DFT results

Within r2SCAN, trigonal IrBa<sub>2</sub>Si [P-3m1, no. 164] is found to have a plasma frequency ω<sub>p</sub> of 3.36 eV, an RMS Fermi velocity of 5.62 ×10⁵ m/s, a ρλ of 25.0 ×10⁻¹⁶ Ω m², a smallest principal plasma frequency of 1.84 eV, a largest principal value of ω<sub>p</sub> of 5.20 eV and a ρλ along the most favorable axis of 10.9 ×10⁻¹⁶ Ω m².
CaMg3Zn3 [P63/m] was studied in r2SCAN, where its plasma frequency ω<sub>p</sub> equals 4.32 eV, its RMS Fermi velocity equals 5.96 ×10⁵ m/s, its ρλ equals 17.1 ×10⁻¹⁶ Ω m², its smallest principal plasma frequency equals 4.13 eV, its largest principal value of ω<sub>p</sub> equals 4.41 eV and its ρλ along the most favorable axis equals 17.1 ×10⁻¹⁶ Ω m².
Ti3TaRh [C2/m] was studied in r2SCAN, where its plasma frequency ω<sub>p</sub> equals 3.58 eV, its RMS Fermi velocity equals 2.76 ×10⁵ m/s, its ρλ equals 11.3 ×10⁻¹⁶ Ω m², its smallest principal plasma frequency equals 2.38 eV, its largest principal value of ω<sub>p</sub> equals 5.07 eV and its ρλ along the most favorable axis equals 5.88 ×10⁻¹⁶ Ω m².
monoclinic SnBa<sub>2</sub>GeN [P2<sub>1</sub>/m, no. 11] was studied in r2SCAN+rVV10, where its plasma frequency ω<sub>p</sub> equals 2.28 eV, its RMS Fermi velocity equals 4.42 ×10⁵ m/s, its ρλ equals 42.9 ×10⁻¹⁶ Ω m², its smallest principal plasma frequency equals 0.91 eV, its largest principal value of ω<sub>p</sub> equals 3.55 eV and its ρλ along the most favorable axis equals 17.8 ×10⁻¹⁶ Ω m².
Within r2SCAN, monoclinic Pd<sub>4</sub>MnTi [C2/m, no. 12] is found to have a plasma frequency ω<sub>p</sub> of 3.32 eV, an RMS Fermi velocity of 3.70 ×10⁵ m/s, a ρλ of 18.0 ×10⁻¹⁶ Ω m², a smallest principal plasma frequency of 2.28 eV, a largest principal value of ω<sub>p</sub> of 4.08 eV and a ρλ along the most favorable axis of 13.7 ×10⁻¹⁶ Ω m².
orthorhombic Sm₂CuAs₃O [#62] was studied in r2SCAN, where its plasma frequency ω<sub>p</sub> equals 2.99 eV, its RMS Fermi velocity equals 8.06 ×10⁵ m/s, its ρλ equals 47.8 ×10⁻¹⁶ Ω m², its smallest principal plasma frequency equals 0.21 eV, its largest principal value of ω<sub>p</sub> equals 4.43 eV and its ρλ along the most favorable axis equals 23.7 ×10⁻¹⁶ Ω m².
orthorhombic Au<sub>4</sub>Mg<sub>2</sub>Ca [Immm, no. 71] was studied in r2SCAN, where its plasma frequency ω<sub>p</sub> equals 5.38 eV, its RMS Fermi velocity equals 8.78 ×10⁵ m/s, its ρλ equals 15.9 ×10⁻¹⁶ Ω m², its smallest principal plasma frequency equals 4.98 eV, its largest principal value of ω<sub>p</sub> equals 5.89 eV and its ρλ along the most favorable axis equals 13.0 ×10⁻¹⁶ Ω m².
tetragonal Al<sub>4</sub>Ga<sub>3</sub>AgBa<sub>2</sub> [P-4m2, no. 115] was studied in r2SCAN, where its plasma frequency ω<sub>p</sub> equals 3.54 eV, its RMS Fermi velocity equals 5.68 ×10⁵ m/s, its ρλ equals 24.5 ×10⁻¹⁶ Ω m², its smallest principal plasma frequency equals 2.25 eV, its largest principal value of ω<sub>p</sub> equals 4.03 eV and its ρλ along the most favorable axis equals 19.5 ×10⁻¹⁶ Ω m².
Within r2SCAN, hexagonal AgHf<sub>6</sub>As<sub>2</sub> [P-62m, no. 189] is found to have a plasma frequency ω<sub>p</sub> of 3.35 eV, an RMS Fermi velocity of 3.65 ×10⁵ m/s, a ρλ of 16.8 ×10⁻¹⁶ Ω m², a smallest principal plasma frequency of 2.10 eV, a largest principal value of ω<sub>p</sub> of 4.99 eV and a ρλ along the most favorable axis of 7.57 ×10⁻¹⁶ Ω m².
Within r2SCAN, hexagonal Sn<sub>4</sub>Cu<sub>8</sub>Sr<sub>3</sub> [P6<sub>3</sub>mc, no. 186] is found to have a plasma frequency ω<sub>p</sub> of 2.06 eV, an RMS Fermi velocity of 3.02 ×10⁵ m/s, a ρλ of 38.9 ×10⁻¹⁶ Ω m², a smallest principal plasma frequency of 1.89 eV, a largest principal value of ω<sub>p</sub> of 2.13 eV and a ρλ along the most favorable axis of 37.5 ×10⁻¹⁶ Ω m².
Within r2SCAN, rhombohedral Zn<sub>2</sub>Ni<sub>7</sub>La<sub>3</sub> [R-3m, no. 166] is found to have a plasma frequency ω<sub>p</sub> of 3.12 eV, an RMS Fermi velocity of 3.18 ×10⁵ m/s, a ρλ of 17.1 ×10⁻¹⁶ Ω m², a smallest principal plasma frequency of 2.42 eV, a largest principal value of ω<sub>p</sub> of 4.18 eV and a ρλ along the most favorable axis of 9.92 ×10⁻¹⁶ Ω m².
Within r2SCAN, rhombohedral Mo<sub>7</sub>V [R-3m, no. 166] is found to have a plasma frequency ω<sub>p</sub> of 6.93 eV, an RMS Fermi velocity of 7.42 ×10⁵ m/s, a ρλ of 8.27 ×10⁻¹⁶ Ω m², a smallest principal plasma frequency of 6.87 eV, a largest principal value of ω<sub>p</sub> of 7.06 eV and a ρλ along the most favorable axis of 7.99 ×10⁻¹⁶ Ω m².
CrV3O10 [P-4m2] was studied in r2SCAN+U+rVV10, where its plasma frequency ω<sub>p</sub> equals 1.72 eV, its RMS Fermi velocity equals 2.53 ×10⁵ m/s, its ρλ equals 43.2 ×10⁻¹⁶ Ω m², its smallest principal plasma frequency equals 0.60 eV, its largest principal value of ω<sub>p</sub> equals 2.07 eV and its ρλ along the most favorable axis equals 30.4 ×10⁻¹⁶ Ω m².
Within r2SCAN, Nb3Al3C [Fd-3m] is found to have a plasma frequency ω<sub>p</sub> of 2.55 eV, an RMS Fermi velocity of 3.14 ×10⁵ m/s and a ρλ of 24.9 ×10⁻¹⁶ Ω m².
tetragonal In<sub>3</sub>ScLa<sub>2</sub> [P4/mmm, no. 123] was studied in r2SCAN, where its plasma frequency ω<sub>p</sub> equals 3.17 eV, its RMS Fermi velocity equals 4.18 ×10⁵ m/s, its ρλ equals 24.7 ×10⁻¹⁶ Ω m², its smallest principal plasma frequency equals 2.53 eV, its largest principal value of ω<sub>p</sub> equals 3.45 eV and its ρλ along the most favorable axis equals 20.9 ×10⁻¹⁶ Ω m².
orthorhombic Pt<sub>5</sub>BaGe<sub>3</sub> [Cmcm, no. 63] was studied in r2SCAN, where its plasma frequency ω<sub>p</sub> equals 3.01 eV, its RMS Fermi velocity equals 4.17 ×10⁵ m/s, its ρλ equals 24.1 ×10⁻¹⁶ Ω m², its smallest principal plasma frequency equals 2.24 eV, its largest principal value of ω<sub>p</sub> equals 3.54 eV and its ρλ along the most favorable axis equals 18.6 ×10⁻¹⁶ Ω m².
orthorhombic Al<sub>16</sub>Pt<sub>9</sub>Sr<sub>2</sub> [Immm, no. 71] was studied in r2SCAN, where its plasma frequency ω<sub>p</sub> equals 4.18 eV, its RMS Fermi velocity equals 5.88 ×10⁵ m/s, its ρλ equals 18.4 ×10⁻¹⁶ Ω m², its smallest principal plasma frequency equals 2.34 eV, its largest principal value of ω<sub>p</sub> equals 5.91 eV and its ρλ along the most favorable axis equals 10.3 ×10⁻¹⁶ Ω m².
orthorhombic CuScB<sub>4</sub> [Pbam, no. 55] was studied in r2SCAN, where its plasma frequency ω<sub>p</sub> equals 3.81 eV, its RMS Fermi velocity equals 4.12 ×10⁵ m/s, its ρλ equals 15.5 ×10⁻¹⁶ Ω m², its smallest principal plasma frequency equals 2.47 eV, its largest principal value of ω<sub>p</sub> equals 5.42 eV and its ρλ along the most favorable axis equals 8.34 ×10⁻¹⁶ Ω m².
Within r2SCAN, orthorhombic Sc<sub>2</sub>SiSe [Cmcm, no. 63] is found to have a plasma frequency ω<sub>p</sub> of 2.99 eV, an RMS Fermi velocity of 3.85 ×10⁵ m/s, a ρλ of 21.7 ×10⁻¹⁶ Ω m², a smallest principal plasma frequency of 2.02 eV, a largest principal value of ω<sub>p</sub> of 3.78 eV and a ρλ along the most favorable axis of 13.8 ×10⁻¹⁶ Ω m².
Within r2SCAN, monoclinic Co<sub>2</sub>Gd<sub>3</sub>Ge<sub>4</sub> [C2/m, no. 12] is found to have a plasma frequency ω<sub>p</sub> of 2.04 eV, an RMS Fermi velocity of 2.89 ×10⁵ m/s, a ρλ of 36.7 ×10⁻¹⁶ Ω m², a smallest principal plasma frequency of 1.60 eV, a largest principal value of ω<sub>p</sub> of 2.37 eV and a ρλ along the most favorable axis of 29.9 ×10⁻¹⁶ Ω m².
Within r2SCAN, orthorhombic Al<sub>2</sub>PtCa [Cmcm, no. 63] is found to have a plasma frequency ω<sub>p</sub> of 4.76 eV, an RMS Fermi velocity of 6.80 ×10⁵ m/s, a ρλ of 15.4 ×10⁻¹⁶ Ω m², a smallest principal plasma frequency of 3.71 eV, a largest principal value of ω<sub>p</sub> of 5.23 eV and a ρλ along the most favorable axis of 13.2 ×10⁻¹⁶ Ω m².
Within r2SCAN, Zr2CoZn [P4/mmm] is found to have a plasma frequency ω<sub>p</sub> of 2.79 eV, an RMS Fermi velocity of 3.37 ×10⁵ m/s, a ρλ of 22.8 ×10⁻¹⁶ Ω m², a smallest principal plasma frequency of 2.25 eV, a largest principal value of ω<sub>p</sub> of 3.03 eV and a ρλ along the most favorable axis of 19.7 ×10⁻¹⁶ Ω m².
Within r2SCAN, tetragonal Pd<sub>5</sub>CrSe [P4/mmm, no. 123] is found to have a plasma frequency ω<sub>p</sub> of 3.19 eV, an RMS Fermi velocity of 2.75 ×10⁵ m/s, a ρλ of 14.9 ×10⁻¹⁶ Ω m², a smallest principal plasma frequency of 2.99 eV, a largest principal value of ω<sub>p</sub> of 3.56 eV and a ρλ along the most favorable axis of 13.6 ×10⁻¹⁶ Ω m².
Within r2SCAN, rhombohedral Fe<sub>3</sub>Mg<sub>2</sub>Sb [R-3m, no. 166] is found to have a plasma frequency ω<sub>p</sub> of 2.60 eV, an RMS Fermi velocity of 2.41 ×10⁵ m/s, a ρλ of 19.2 ×10⁻¹⁶ Ω m², a smallest principal plasma frequency of 2.50 eV, a largest principal value of ω<sub>p</sub> of 2.65 eV and a ρλ along the most favorable axis of 18.6 ×10⁻¹⁶ Ω m².